HSE06 gives C on Si's site next to Ge on Si's site in beta-Si3N4 in P63/m (net spin 0 μB at charge 0 and 1 μB at charge -1, in a metastable form at charge 0) (remark: such values missed their lab check) a relaxation energy (charge 0, from the geometry of charge -1) of 1.51 eV, a Huang Rhys factor (charge 0, from the geometry of charge -1) of 20, an effective phonon energy (charge 0, along the 0/-1 configuration coordinate) of 70 meV, an effective phonon energy (charge -1, along the 0/-1 configuration coordinate) of 40 meV and an emission width at 0 K (hole capture at charge -1) of 0.46 eV.
r2SCAN+rVV10 + SOC gives Nb on Mo's site beside O on Te's site in free-standing monolayer 2H-MoTe2 (remark: such values missed their lab check) a transition level above valence band (0/-1) of 0.35 eV, a transition level below conduction band (0/-1) of 0.69 eV and a transition level relative to the vacuum level (0/-1) of -4.60 eV.
RPBE//rev-vdW-DF2 gives the reaction Ir(MeCp)(chd)* → Ir(MeCp)* + chd* on Ir(211) precovered with 7.7 O per nm² (1.82 nm² cell, chd: 1,3-cyclohexadiene) (remark: the barrier may be far too high, as the path may not begin at the reactant's lowest pose; any barrier to entering the layer is left out; DFT didn't follow the whole path; the top lies below the separated reactants or products) an energy of the transition state relative to the gas-phase reactant of 0.40 eV.
PBEsol ΔSCF on r2SCAN+rVV10 geometries gives a Cl atom (bonded to Hf of the surface; accepting an H bond from N, accepting an H bond from O) of reacted HCl (split into Cl (on Hf) and H (on O)) on aminated (001) surface of monoclinic HfO₂ with 3.8 bridging NH₂ and 3.8 bridging OH groups per nm² (0.95 nm⁻² coverage) (remark: its lab check passed, but had no case like this; the surface is metastable, as it has a lower form; other products may be lower) a core-level Cl 2p3/2 binding energy (from the vacuum level of the adsorbate-free surface, calibrated to one measured line) of 202.35 eV.
PBEsol gives interfacial Nb in the Rh(111)/Ta-TaN(0001) coincidence interface (Ta-terminated TaN, WC structure type) (1 solute per 1.00 nm², 16:13 surface unit cell match, twist angle 13.9°, TaN strain 1.5% and 1.5%) (remark: the same calculation in r2SCAN missed its lab check; an idealized interface, with no sites tried inside the TaN; the conductor would break within itself first) a Rice-Wang change in the work of separation per solute atom (negative if embrittling) (solute on the TaN fracture surface) of 2.80 eV.
r²SCAN predicts that an In atom (bonded to 6 O at 2.10 to 2.33 Å) in amorphous 10:1:1 indium-gallium-zinc oxide (quenched structure 6, no defects) (remark: such values missed their lab check, which had only other elements; a learned potential made the glass) has a quadrupole coupling C_Q of ¹¹⁵In of -232 MHz and a field-gradient asymmetry η of 0.55.
r2SCAN ΔSCF gives the Be_Ga–As_Ga pair in gallium arsenide (GaAs) (charge +1, atom: Be with 4 As at 2.27 to 2.34 Å, part of the defect) (remark: such values missed their lab check, which had only other elements; one k-point can split like atoms by about 0.3 eV; functionals differ on Be's initial-state shifts) an initial-state part of the Be 1s shift (relative to Be on Ga's site at charge -1) of 0.52 eV.
r2SCAN + Kubo-Greenwood on PBEsol geometries predicts that amorphous Ni₄₅Al₃₀O₂₅ (a-Ni₄₅Al₃₀O₂₅) (liquid-quenched, aligned initial moments, atoms fixed, σ = σ↑ + σ↓) (remark: the same calculation in PBEsol missed its lab check on glasses; spin mixing could raise it; its elements have begun to separate, so it may depend on the cell's size; this functional tends to overestimate metals' moments; a learned potential made the glass) has a residual resistivity of 231 μΩ cm.
r2SCAN+rVV10 predicts that the reaction Si-O + HCl → Si-Cl + H-O of one molecule with one Si-O bond in amorphous SiOCN with 11% H (modelled as Si40O40N18C10H14) (at one 1.63 Å bond picked for a low transition state and for a low product, with the attacked Si bonded to 4 O, and the leaving O to 2 Si at an angle of 144° to the bond) (remark: not checked against measurements; the glass is a bond-switching model) has an energy of the molecule beside the bond before it reacts (relative to the free gas and the empty glass) of -0.54 eV.
ωB97M-V/C-PCM//B3LYP-D4 predicts that Mo–N bond breaking by HF(aq) aided by H₃O⁺(aq) at an oxidized molybdenum nitride surface (cluster model: MoO₂(OH)-NHMoO₂OH) (extra explicit H2O: 3, etchant: 1 mol/L, preassociated, pathway: metal binds incoming ligand first) (remark: this method missed its lab check; the change with temperature is unreliable; the metal has fewer neighbors than in many solids, so may react far more easily than its film; the metal may hold too few waters; ωB97M-V's barriers on metals are below measured ones; forms with a further bridge, which can be much lower, were left out) has a log10 of the Eyring rate per bond in s⁻¹ (80 °C, 1 mol/L of preassociated etchant) of 6.7.
CCSD(T)//ωB97X-D3(BJ) predicts that gaseous InMe3(OMe2) (name: (dimethyl ether)trimethylindium) (remark: not checked against measurements; the ion is at best metastable; a dipole-bound anion wouldn't show in this basis) has an adiabatic electron affinity (the anion is in loosely held pieces) of -0.09 eV.
RPBE on rescaled r2SCAN geometries predicts that bromine trapped by the silicon vacancy in rhodium silicide (RhSi) in #62 (Br coordination: 6 Rh + 4 Si, vacancy E_f included, Br ref.: HBr with H₂ evolved, Si ref.: pure element) (remark: not checked against measurements) has a solution energy (without zero-point energy) of 4.12 eV and a solution energy (with zero-point energy from r2SCAN) of 4.12 eV.
r²SCAN gives an O atom (bonded to 3 Ga at 1.85 to 1.96 Å) in indium gallium oxide (amorphous, 1 In per 5 Ga) (quenched structure 5, no defects) (remark: such values missed their lab check; a learned potential made the glass) a quadrupole coupling C_Q of ¹⁷O of 6.54 MHz and a field-gradient asymmetry η of 0.03.
LC-ωPBE-D3(BJ)/SMD//B3LYP-D4 predicts that the aqueous reaction of the H₂F₃⁻ ion with Si(OH)₃-OB(OH)₂ (a model cluster for borosilicate glass) that breaks the Si–O bond (extra explicit waters: 3, etchant: 1 M, mechanism: associative) (remark: this method missed its lab check) has a Gibbs energy of the reactant complex relative to the separated reactants (25 °C) of 10.8 kJ/mol, a Gibbs energy of the first transition state relative to the separated reactants (Si-F forms, 25 °C) of 44.2 kJ/mol, a Gibbs energy of the intermediate relative to the separated reactants (adduct, 25 °C) of 26.1 kJ/mol, a Gibbs energy of the second transition state relative to the separated reactants (Si-O breaks and 2 H transfers, 25 °C) of 37.2 kJ/mol and a Gibbs energy of the product complex relative to the separated reactants (25 °C) of -3.5 kJ/mol.
DD-RSH-CAM predicts that a Nb_Zn center in zinc selenide (ZnSe) has a distance from the Nb atom to its nearest neighbour, Se (charge 0) of 2.55 Å and a displacement of the Nb atom from the lattice site (charge 0) of 0.21 Å.
PBEsol (partly with r2SCAN force constants) + T-matrix and Boltzmann transport predicts that Ta on C's site in 4H-SiC in P63mc (4H polytype, quasi-cubic (k) C site, charge +2, 1 unpaired electron, Ta relaxed off the site, no free-carrier scattering, 1e20 defects/cm³, averaged over directions) (remark: the same calculation in r2SCAN missed its lab check on dopants that give free carriers; the defect's scattering is probably a little low; leaves out scattering by the defect's spin or reorientation; from a small supercell, whose images affect the defect strongly) has a reduction of the lattice thermal conductivity at 300 K of 80 % and an added thermal resistivity at 300 K of 9.4 m K/kW.